Simulation summary

When a (001)-oriented surface of Pd2Au2Al [No. 139] (film thickness 9.0 Å) is calculated with HISS, the computed E_gap is 0.00 eV.

We ran GGA-PBEsol on neutral Mn_P in MnMoP2 [No. 194] (simulation box of 32 atoms) and found that its D(E) averaged from about 0.4 eV below to about 0.4 eV above EF is 0.603 states/eV per atom, its spin polarisation of the electronic states near the Fermi level is 5.08 %, its cell spin magnetic moment is 9.243 μB and its maximum atom-resolved spin moment is 2.123 μB.

We ran LDA on a (110) film of OsAl (about 11 Å thick, with Ir for the outermost Os) and found that its computed E_gap is 0.00 eV.

When a (11-20)-oriented surface of Rb4BeP2 [No. 166] (film thickness 11.5 Å) is calculated with HSE, the surface energy γ is 0.28 J m⁻².

We ran AM05 on a neutral Ni-on-Al antisite (next to 10 Al and 2 Ni) in NiAl3 [Pmmm] (32-atom cell) and found that its D(E) averaged from about 0.4 eV below to about 0.4 eV above EF is 0.394 states/eV per atom.

We ran r2SCAN+D3(BJ) on tin arsenide [No. 160] and found that its lattice parameter along the a axis is 4.050 Å, its c-axis length is 24.42 Å, its ρ is 5.564 g/cm^3, its mean NN distance is 2.633 Å and its avg. interlayer spacing is 8.139 Å.

We ran r²SCAN on S substituting for P (next to 4 Al) in In3Al3N4P2 [P1] (1 in 4) and found that its lattice parameter along the a axis is 3.487 Å, its b-axis length is 5.860 Å, its c-axis length is 9.522 Å, its mean dopant–neighbour distance over the 4 closest atoms is 2.436 Å and its relative change in volume per atom is 0.684 %.

When Yb4Bi3 [No. 220] is calculated with HISS, the D(E) averaged from about 0.4 eV below to about 0.4 eV above EF is 0.527 states/eV per atom.

We ran GGA-PBEsol on CuGa2S3I [P1] (remark: doubtful: it relaxed to a cell whose proportions differ from the given one's by over 8%) and found that its conduction-band effective mass is 0.18 m_e.

When neutral B_i in La3Fe2Cu2Si4 [No. 71] (simulation box of 33 atoms) is calculated with GAM, the D(E) averaged from about 0.4 eV below to about 0.4 eV above EF is 0.710 states/eV per atom.

We ran HSE on an atomically thin sheet of Sn2HfSiO6 [No. 146] (1L nanosheet) and found that its computed Eg^dir is 5.037 eV.

When a (11-20)-oriented surface of TiPd2In [No. 194] (film thickness 8.7 Å) is calculated with r2SCAN+SOC (remark: doubtful: it includes the strain energy of another functional's geometry), the surface energy γ is 1.59 J m⁻².

We ran HSE on a neutral Sr-on-Tl antisite (site 2 of 2) in SrTl2SnCl6 [R3] (30-atom cell) and found that its computed largest energy gap near the Fermi level is 1.968 eV, its computed energy gap between occupied and unoccupied states is 1.655 eV, its cell spin magnetic moment is 1 μB and its maximum atom-resolved spin moment is 0.298 μB.

When Co8Ga7Ni [No. 65] (middle pair) is calculated with GGA-PBEsol (remark: doubtful: the cells may be in different spin or electronic states, so their differences needn't come from the stated change), the pair interaction energy E_int (negative values indicate attraction) is 0.168 eV.

When Zr substituting for Y (site 1 of 2) in Y6PAs5 [C2/m] (1 in 18) is calculated with OFR2 (remark: doubtful), the D(E) averaged from about 0.4 eV below to about 0.4 eV above EF is 0.138 states/eV per atom.

We ran AM05 on In substituting for Si in Al2SiO5 [Pnnm] (1 in 4) and found that its cell spin magnetic moment is 1 μB and its maximum atom-resolved spin moment is 0.490 μB.

We ran SOGGA11 on As_Sb (next to 3 Al and 1 Ga) in GaAl3Sb4 [No. 25] (1 in every 16 substituted) and found that its substitution energy is -0.63 eV.

We ran HSE on Ni_Au in Y3Au2Al3 [No. 157] (1 in every 6 substituted) (remark: doubtful: it includes the strain energy of another functional's geometry) and found that its substitution energy is 0.70 eV.

We ran AM05 on neutral V_Ni (next to 6 Ir and 6 Ni) in Ir4Ni5 [No. 139] (simulation box of 27 atoms) and found that its D(E) averaged from about 0.4 eV below to about 0.4 eV above EF is 1.470 states/eV per atom.

We ran GAM on Sc_Ca in scheelite-type calcium tungstate (1 in every 8 substituted) (remark: doubtful: it includes the strain energy of another functional's geometry) and found that its substitution energy is 2.09 eV.

When ZrIrSi [No. 62] is calculated with mBEEF, the E_f is -1.15 eV/atom.

When vanadium monoselenide [No. 62] is calculated with LDA, the 589 nm reflectivity is 47.03 %, the refractive index at a wavelength of 589 nm is 3.573, the k (589 nm) is 2.464, the refractive index at a wavelength of 193 nm is 1.446 and the k (193 nm) is 2.190.

When neutral V_La (next to 6 Pt and 12 Zn) in La2Pt5Zn5 [No. 47] (simulation box of 24 atoms) is calculated with GGA-PBEsol, the D(E) averaged from about 0.4 eV below to about 0.4 eV above EF is 0.420 states/eV per atom.

We ran r2SCAN-L on In substituting for Al (site 1 of 3) in Cu4ZnAl3 [Pmma] (1 in 12) (remark: doubtful: it includes the strain energy of another functional's geometry) and found that its substitution energy is 0.95 eV.